monoclinic HfO2, point defect Co_Hf, net spin 3 μB at charge +2 and 2 μB at charge +1, in a metastable form at charge +1 by HSE06 (remark: the same atoms are lower as another defect; the spin is unsure; the host also self-traps holes; such energies were too low in their lab check) => E_opt (vertical), hole photoionization to the valence band from charge +2 1.36 eV